r²SCAN gives a neutral Zn-on-Ge antisite in Y3PdZn3Ge2 (P31m) (54-atom cell) an average nearest-neighbor outward relaxation at the defect site of -0.020 Å and a largest atomic shift in the host crystal of 0.066 Å.

r²SCAN-L gives a Sn substitutional on Al (site 1 of 3) in Cu4ZnAl3 (Pmma) (1 in 12) a density of states within about 0.4 eV of the Fermi energy of 0.217 states/eV per atom.